DFT results

BrIrSe (P3m1, no. 156)
functional: r²SCAN+rVV10
m_e* in the ab plane: 1.0 m0
electron effective mass along c: 0.76 m0

O6PuRbSe (P1, no. 1)
functional: DFT (r2SCAN)
m_e* at 2° from a: 22 m0

Ba(IO3)2·H2O (C2/c, no. 15)
functional: DFT (r2SCAN)
electron mass 3° off the c-axis: 0.51 m0
m_e* at 3° from the (100) plane normal: 1.5 m0
electron effective mass along [010]: 4.1 m0

CrCsP2SSe6 (C2, no. 5)
functional: r²SCAN+rVV10
m_e* at 7° from the (100) plane normal: 0.81 m0
electron effective mass along [010]: 1.5 m0
electron mass 7° off the c-axis: 3.5 m0

Co2F6Li (P4_2nm, no. 102)
functional: r²SCAN+U
m_e* in the ab plane: 24 m0

Ag2I4Po (I4/m, no. 87)
functional: r²SCAN+rVV10
m_e* in the ab plane: 0.64 m0
electron effective mass along c: 2.2 m0

FeO6RuSr (P312, no. 149)
functional: r²SCAN+U
m_e* in the ab plane: 4.7 m0

O14P5Tb (P2_1/c, no. 14)
functional: DFT (r2SCAN)
electron mass 9° off the c-axis: 0.53 m0
conduction-band effective mass normal to that direction: 0.56 m0

IrO12Yb6 (R-3, no. 148)
functional: DFT (r2SCAN)
m_e* in the ab plane: 8.2 m0
electron effective mass along c: 4.3 m0

olivine-type cadmium orthogermanate
functional: DFT (r2SCAN)
electron effective mass along c: 0.25 m0
electron effective mass along [010]: 0.27 m0
electron effective mass along [100]: 0.28 m0
expt.: Cd2GeO4 (amorphous): electron mass 0.33 m_e

C9H16O5Si2 (C2/c)
functional: r²SCAN+rVV10
effective mass m_n* for electrons 18° away from [10−1]: 0.85 m0
electron effective mass along [010]: 1.1 m0
effective mass m_n* for electrons 5° away from [101]: 2.1 m0

yttrium borohydride monoammoniate (Cmc2_1, no. 36)
functional: r²SCAN+rVV10
electron effective mass along [100]: 0.55 m0
electron effective mass along [010]: 0.77 m0
electron effective mass along c: 16 m0

CaV2O6 (C2/m)
functional: DFT (r2SCAN)
electron effective mass along [010]: 4.2 m0
electron effective mass at 29° from the normal to the ab plane: 14 m0
m_e* at 29° from a: 39 m0

CaLi2O6Os (P2_1/c, no. 14)
functional: DFT (r2SCAN)
m_e* at 12° from a: 0.60 m0
electron effective mass along [010]: 0.76 m0
electron effective mass at 12° from the normal to the ab plane: 0.99 m0

BaCe2FeS5 (I4/mcm)
functional: DFT (r2SCAN)
m_e* in the ab plane: 12 m0
electron effective mass along c: 2.2 m0

Pb3CdSe4 (R-3m)
functional: r²SCAN+rVV10
m_e* in the ab plane: 0.26 m0
electron effective mass along c: 0.18 m0